| compound | system | method | remark | result |
|---|---|---|---|---|
| SiHI2 on Si-terminated NbSi2(10-12) with 9.1 Cl atoms per nm² preadsorbed | surface cell area 1.53 nm² | optB88-vdW//rev-vdW-DF2 | the same calculation in rev-vdW-DF2 missed its lab check on clean surfaces; the surface itself rearranges; the layer rearranges into a higher form than its reference, and a lower one may exist; the layer has a lower arrangement that the search missed; the search may have missed a lower arrangement of the layer; may include a further rebuilding of the surface | ΔEf (vs. HI(g), SiH4(g), H2(g)) -1.69 eV |
| Ir(CH2CCH2)* on Si-terminated IrSi(011) (b < a < c) at a preadsorbed Si coverage of 16.5 nm⁻² | surface cell area 1.57 nm² | RPBE//rev-vdW-DF2 | the same calculation in rev-vdW-DF2 missed its lab check on clean surfaces; the surface itself rearranges | formation energy E_f with respect to solid iridium and gaseous CH4 and H2 3.07 eV; adsorption energy difference from the bare surface (positive if weaker) -1.29 eV |
| CF adsorbed on CN-precovered Ru(0001) with 3.9 CN per nm² | surface cell area 1.02 nm² | rev-vdW-DF2 | this method missed its lab check on clean surfaces | ΔEf (vs. CH4(g), HF(g), H2(g)) 1.32 eV; adsorption energy difference from the bare surface (positive if weaker) 0.28 eV |
| SiClF2 on the Si/Ti-terminated (0001) surface of Ti5Si3 | - | RPBE//rev-vdW-DF2 | the same calculation in rev-vdW-DF2 missed its lab check; the program warned about an electronic state | formation energy relative to HF(g), SiH4(g), HCl(g) and H2(g) -4.13 eV |
| O vacancy near the interface of HfO2/SiO2 on Si(001) (model 2) | 2.4 Å into the amorphous SiO2 from interface 3, the second interface of SiO2 with HfO2, at a site bonded to 2 Si, Fermi level at the VBM of Si, against O2 molecules | DFT-HSE06 | one site in one model; not checked against measurements | formation energy (q = +2) 6.81 eV; formation energy (q = 0) 5.75 eV |
| WF on Si-terminated tetragonal WSi2(112) with 9.6 preadsorbed O atoms per nm² | surface cell area 1.24 nm² | RPBE//rev-vdW-DF2 | the same calculation in rev-vdW-DF2 missed its lab check on clean surfaces; the surface itself rearranges; the layer rearranges into a lower form than its reference; an adsorbed state may be short-lived; the search may have missed a lower arrangement of the layer; may include a further rebuilding of the surface | formation energy E_f with respect to solid tungsten and gaseous HF and H2 -0.08 eV; adsorption energy difference from the bare surface (positive if weaker) 0.75 eV |
| Hf(cyclo[C(CH2)CHCHCHCH])(CH3O)(MeCp)(CH3) adsorbed on Si-terminated HfSi(210) (axes b < c < a) | - | RPBE//rev-vdW-DF2 | the same calculation in rev-vdW-DF2 missed its lab check; an adsorbate's ring lies on the surface, and has nearly left its metal | formation energy w.r.t. Hf(s) + CH4(g) + H2O(g) + H2(g) 14.52 eV |
| NH2(ads) on Rh(211) precovered with cyclopentadienyl (Cp) groups at 1.7 per nm² | surface cell area 1.78 nm² | optB88-vdW//rev-vdW-DF2 | the same calculation in rev-vdW-DF2 missed its lab check on clean surfaces; the search may have missed a lower arrangement of the layer | E_f (vs. NH3(g), H2(g)) -0.92 eV |
| CH2NH2 on the Al/Ru-terminated (110) surface of RuAl | - | optB88-vdW//rev-vdW-DF2 | the same calculation in rev-vdW-DF2 missed its lab check | ΔEf (vs. CH4(g), NH3(g), H2(g)) 0.31 eV |
| substitutional In on an Hf site near the amorphous HfO2/amorphous InGaZn4O7 interface | depth 2.6 Å in a-HfO2 from interface 1, CN(O) = 7, EF at the a-InGaZn4O7 VBM, chemical potentials from tetragonal In and hcp Hf | DFT-r2SCAN | one site in one model; not checked against measurements | formation energy (q = +1) 6.88 eV; formation energy (q = 0) 7.53 eV |
| near-interface V_C for SiO2 on polar-face 4H-SiC (model 3) | 6.4 Å into the 4H-SiC from interface 1, the Si face, (0001), of 4H-SiC against SiO2, at a site bonded to 4 Si, Fermi level at the VBM of 4H-SiC, against graphite | DFT-r2SCAN | one site in one model; not checked against measurements | formation energy (q = +2) 2.32 eV; formation energy (q = +1) 3.43 eV; formation energy (q = 0) 4.76 eV; formation energy (q = -1) 7.01 eV; formation energy (q = -2) 9.42 eV |
| CH3NHCH adsorbed on Co/Si-terminated CoSi2(110) | - | r2SCAN+rVV10//rev-vdW-DF2 | the same calculation in rev-vdW-DF2 missed its lab check | ΔEf (vs. CH4(g), NH3(g), H2(g)) 1.56 eV |
| atomic Si adsorbed on Co/Si-terminated CoSi(100) precovered with 13.7 Si per nm² | surface cell area 1.17 nm² | RPBE//rev-vdW-DF2 | the same calculation in rev-vdW-DF2 missed its lab check on clean surfaces; the surface itself rearranges | E_f (vs. SiH4(g), H2(g)) 0.22 eV; adsorption energy difference from the bare surface (positive if weaker) 0.28 eV |
| CH2OH adsorbed on θ-CuAl2(101) (Al/Cu-terminated) | - | RPBE//rev-vdW-DF2 | the same calculation in rev-vdW-DF2 missed its lab check | ΔEf (vs. CH4(g), H2O(g), H2(g)) 1.72 eV |
| CH3C(CH)CH2 adsorbed on η2-CuAl(001) terminated by Al and Cu (axes b < c < a) | - | r2SCAN+rVV10//rev-vdW-DF2 | the same calculation in rev-vdW-DF2 missed its lab check | E_f (vs. CH4(g), H2(g)) 3.49 eV |
| Ni(CH2CCH2) on nickel-terminated δ-Ni2Si(100) (axes b < a < c) with a pre-existing SiCl coverage of 8.6 per nm² | surface cell area 1.05 nm² | rev-vdW-DF2 | this method missed its lab check on clean surfaces; the layer has a lower arrangement that the search missed | formation energy E_f with respect to solid nickel and gaseous CH4 and H2 5.42 eV |